Compound, Space group, measured, Functional, Result
β-HgS, F-43m, "density 7.712 g/cm³ (metacinnabar, X-ray), a = 5.85 Å (cF8)", PBEsol, calculated density 7.616 g/cm³; mean NN distance 2.544 Å; unit-cell edge length a 5.876 Å; ⟨d⟩ from the S site to its 4 NNs 2.544 Å
Ti3TaSi2, Cmmm, -, r2SCAN, calculated density 6.823 g/cm³; mean NN distance 2.679 Å; unit-cell edge length a 4.078 Å; b-axis length 12.76 Å; unit-cell parameter c 3.561 Å; ⟨d⟩ from the Ta site to its 12 NNs 2.796 Å
Ti3MoRu2, P4/mmm, -, r2SCAN, calculated density 8.238 g/cm³; mean NN distance 2.672 Å; unit-cell edge length a 3.078 Å; unit-cell parameter c 9.396 Å; ⟨d⟩ from the Ru site to its 14 NNs 2.847 Å
CaScS2, R-3m, -, r2SCAN, calculated density 3.103 g/cm³; mean NN distance 2.679 Å; unit-cell edge length a 3.808 Å; unit-cell parameter c 19.07 Å; ⟨d⟩ from the Sc site to its 6 NNs 2.644 Å